With r²SCAN on r²SCAN+rVV10 geometries, we obtain for one Kr atom in fluorosilicate glass (SiOF) with 7 atomic percent fluorine (model composition Si<sub>36</sub>F<sub>8</sub>O<sub>68</sub>) (at the minimum-energy site of one simulation cell, centre 3.07 Å from the closest atom of the guest-free glass, closest contact Kr···F = 3.13 Å) (remark: not checked against measurements; the glass is a bond-switching model) a solution energy (from the free gas, negative if bound) of -0.06 eV.

With PBE0-D3(BJ)//ωB97X-D3(BJ), we obtain for fragmentation of a free NbO molecule into atomic niobium and the O⁻ anion upon electron capture (remark: not checked against measurements) a thermochemical threshold energy at 0 K of 5.96 eV.

With ωB97M-V//ωB97X-D3(BJ), we obtain for the reactant complex of the gas-phase abstraction Cu(acac)2 + CH3 → Cu(CH3C(O)CHC(CH2)O)(acac) + CH4 (triplet; acac: acetylacetonate) (remark: not checked against measurements) an enthalpy at 298 K relative to the separated reactants of -16.2 kJ/mol.

Calculations on gaseous ZnHF⁻ (doublet, anion of: fluorohydridozinc) with ωB97X-D3(BJ) yield a zero-point energy of 0.146 eV.

Calculations on asymmetric CSL grain boundary in bcc Mo (Σ = 27, 35.4°, (1 -4 1)/(-11 -4 5)) with an C interstitial (site ranked 43 of 67 by stability with a machine-learned interatomic potential (1 = most stable), 0.79 solute atoms/nm²) with r²SCAN (remark: not checked against measurements) yield a segregation energy from its most stable site in bulk Mo (negative if bound) of -0.56 eV.

With LAK on r²SCAN geometries, we obtain for an O atom (bonded to 3 Ga and 1 Zn; 2.93 Å from the defect) at an O vacancy (charge 0; the missing O was bonded to 1 In and 2 Ga; nearest metals Ga at 1.4 Å, In at 1.7 Å, Ga at 2.9 Å, Zn at 3.3 Å and Ga at 3.4 Å) in a-InGaZnO (In:Ga:Zn = 1:2:1) (remark: such values missed their lab check; a learned potential made the glass) a quadrupole coupling C_Q of ¹⁷O of 2.79 MHz.

With HSE, we obtain for Dy-doped, O-deficient tetragonal ZrO<sub>2</sub> (P42/nmc) with Dy on 18.8% of cation sites and compensating vacancies on 4.69% of O sites (fully relaxed Zr<sub>26</sub>Dy<sub>6</sub>O<sub>61</sub> supercell, one special quasi-random structure) (remark: the same calculation in r2SCAN+rVV10 missed its lab check; the tetragonal cell is distorted, and is tetragonal only on average; nearer to cubic than to tetragonal) a mean static permittivity (at fixed strain) of 32.0, a lowest principal static permittivity (at fixed strain) of 28.8, a middle principal static permittivity (at fixed strain) of 33.0 and a highest principal static permittivity (at fixed strain) of 34.1.

With HSE06 on r²SCAN geometries, we obtain for an O atom (bonded to 3 In; 3.16 Å from the defect) at an O vacancy (charge +2; the missing O was bonded to 4 In; nearest metals In at 2.3 Å, In at 2.3 Å, In at 2.5 Å, In at 3.0 Å and In at 3.2 Å) in a-InGaO (In:Ga = 3:1) (remark: such values missed their lab check; a learned potential made the glass; includes a lasting rearrangement of the glass) a quadrupole coupling C_Q of ¹⁷O of 5.92 MHz.